DFT results

CuBO2 (I-42d) / r2SCAN+U / density ρ 5.48 g/cm^3